DFT results

Compound  Space group  System  Theory  Remark  Net spin moment of the cell [μB]  Largest spin moment on one atom [μB]
Cd1 O7 Zn6  Imm2  Cu_Zn (site 3 of 3), 1/12 substitution  DFT-r2SCAN  -  1  0.659
layered LiNbO2  -  Co_Nb, 1/8 substitution  vdW-DF-cx  doubtful: the moment doesn't fit the electron count, so bands are partly filled on this k-mesh  3.565  2.244